{"compound": "SrGePN3", "space_group": "Cmc21", "method": "r²SCAN", "theoretical bandgap [eV]": 0.00}
{"compound": "Ni3HfO5", "space_group": "P21/m", "method": "r²SCAN+U", "total magnetic moment per atom [μ_B/atom]": 0.00}
{"compound": "AgGeSiTe4", "space_group": "P4/nmm", "method": "r²SCAN+rVV10", "atomic volume [Å³ per atom]": 26.1}
{"compound": "SrC3", "space_group": "P21/c", "method": "r²SCAN+rVV10", "E_form [eV atom⁻¹]": -0.14}
{"compound": "Ni5Mn3Nb", "space_group": "R3", "method": "r²SCAN", "bulk modulus K [GPa]": 163}
{"compound": "Mn2Mg3N4", "space_group": "R-3m", "method": "r²SCAN", "density [g cm⁻³]": 4.26, "E_hull (compound itself excluded from the hull) [meV atom⁻¹]": 126, "cohesive energy (E_coh) [eV atom⁻¹]": 4.12, "electronic density of states at the Fermi level N(EF) [per eV per atom]": 0.15}
{"compound": "Zn3CrN4", "space_group": "I-42m", "method": "HSE", "theoretical minimum direct band gap [eV]": 2.22}
{"compound": "Al5Mn8V11", "space_group": "C2/m", "system": "double counting: fixed, bands: r2scan, kelvin: 600", "method": "r²SCAN+DMFT at 600 K with a fixed double counting, paramagnetic", "PM-state E_gap (DMFT) [eV]": 0.0}